Calculated properties

Compound, System, Functional, Remark, Result
"(001)-(2×1) surface of Si, clean away from the reaction site", "reaction GeH2* → Ge* + H2(g) (elimination from an adsorbed fragment; the group's H leaves with one of its own H atoms) bridging neighbouring atoms of two dimers in one row (Si and Si), surface cell area 2.36 nm²", HSE06-D3(BJ)//r2SCAN+rVV10, "not checked against measurements; a state with two lone dangling bonds may have a lower, spin-polarized form", activation barrier 1.81 eV; reverse barrier (from the adsorbed products) 0.62 eV
a-SiO2 slab with 4.1 surface OH per nm², "reaction OH* + iPrOH → OiPr* + H2O (iPrOH = isopropanol), 1.45 nm² surface unit cell", rev-vdW-DF2//r2SCAN+rVV10, r2SCAN+rVV10 missed its lab check on barriers; one patch of a glass that a learned potential made; the slab has a lower form, activation barrier (from the adsorbed state) 1.44 eV; transition-state energy (relative to the separated reactants) 0.39 eV
Cl-covered Si(001)-2×1, "reaction GeCl2(g) + Cl* → GeCl3* (insertion in a surface bond) at a surface Ge atom next to Ge, 2.36 nm² cell", rev-vdW-DF2//r2SCAN+rVV10, not checked against measurements, activation barrier (from the adsorbed state) 0.64 eV; transition-state energy (relative to the separated reactants) 0.30 eV; reverse barrier 0.67 eV; overall barrier (largest rise from any state to a later one) 0.64 eV